Calculated properties

harmonic transition-state theory on rev-vdW-DF2 gives the reaction Ru(EtCp)2* + O* → Ru(cyclo[C(CHCH3)CHCHCHCH])(EtCp)* + OH* on Ru(0001) (remark: this method missed its lab check on barriers; no saddle, and the path may rise further) a 200 °C forward rate constant per site at unit coverages, log10(k/s⁻¹) of -1.3, a 300 °C forward rate constant per site at unit coverages, log10(k/s⁻¹) of 1.2, a 400 °C forward rate constant per site at unit coverages, log10(k/s⁻¹) of 3.0 and a log10 of the reverse reaction rate per site in s⁻¹ at unit coverages and 300 °C of -10.5.